Simulation summary

CsTaB₂O₆ (space group Pmn2₁) by DFT (r2SCAN) (remark: signs depend on the cell's orientation) => second-harmonic coefficient (d33) 0.63 pm/V, second-harmonic coefficient (d31) 0.20 pm/V, second-harmonic coefficient (d32) -0.18 pm/V
Y₂Cu₂O₂SeS (space group P4mm) by DFT (r2SCAN) (remark: signs depend on the cell's orientation) => second-harmonic coefficient (d33) -1.19 pm/V, second-harmonic coefficient (d31) -0.68 pm/V
ordered Mg₀.₂₅Zn₀.₇₅Te (space group I-42m) by DFT (r2SCAN) (remark: signs depend on the cell's orientation) => second-harmonic coefficient (d14) -37.8 pm/V
NH₄TiOF₃ (space group Pma2) by DFT (r2SCAN) (remark: signs depend on the cell's orientation) => second-harmonic coefficient (d31) -3.28 pm/V, second-harmonic coefficient (d33) 1.03 pm/V, second-harmonic coefficient (d32) 0.30 pm/V
SrLa2F8 (space group Cm) by DFT (r2SCAN) (remark: signs depend on the cell's orientation) => second-harmonic coefficient (d33) 0.14 pm/V, second-harmonic coefficient (d13) -0.09 pm/V, second-harmonic coefficient (d32) 0.08 pm/V, second-harmonic coefficient (d31) -0.03 pm/V, second-harmonic coefficient (d11) 0.03 pm/V, second-harmonic coefficient (d12) -0.01 pm/V
Sr₂As₆O₁₁ (space group P1) by DFT (r2SCAN) (remark: signs depend on the cell's orientation) => second-harmonic coefficient (d16) 0.28 pm/V, second-harmonic coefficient (d13) -0.22 pm/V, second-harmonic coefficient (d31) 0.12 pm/V, second-harmonic coefficient (d12) -0.11 pm/V
CaBi₂PdO₆ (space group R3) by DFT (r2SCAN) (remark: signs depend on the cell's orientation) => second-harmonic coefficient (d22) -31.2 pm/V, second-harmonic coefficient (d11) 12.2 pm/V, second-harmonic coefficient (d33) 12.2 pm/V, second-harmonic coefficient (d31) -9.07 pm/V
Sr₂CaP₄ (space group Fdd2) by DFT (r2SCAN) (remark: signs depend on the cell's orientation) => second-harmonic coefficient (d31) -19.7 pm/V, second-harmonic coefficient (d32) 13.5 pm/V, second-harmonic coefficient (d33) 3.15 pm/V
BaAl₂O(BO₃)₂ (space group R32) by DFT (r2SCAN) (remark: signs depend on the cell's orientation) => second-harmonic coefficient (d11) -1.13 pm/V
Sr₄OBr₆ (space group P6₃mc) by DFT (r2SCAN) (remark: signs depend on the cell's orientation) => second-harmonic coefficient (d33) -0.32 pm/V, second-harmonic coefficient (d31) 0.27 pm/V
BiGaO₃ (space group R3c) by DFT (r2SCAN) (remark: signs depend on the cell's orientation) => second-harmonic coefficient (d31) -7.55 pm/V, second-harmonic coefficient (d22) -3.57 pm/V, second-harmonic coefficient (d33) -3.26 pm/V
TaSeO5 (space group P1) by DFT (r2SCAN) (remark: signs depend on the cell's orientation) => second-harmonic coefficient (d22) -3.77 pm/V, second-harmonic coefficient (d11) 1.86 pm/V, second-harmonic coefficient (d13) 1.70 pm/V, second-harmonic coefficient (d31) -1.57 pm/V, second-harmonic coefficient (d12) 1.56 pm/V, second-harmonic coefficient (d16) 1.42 pm/V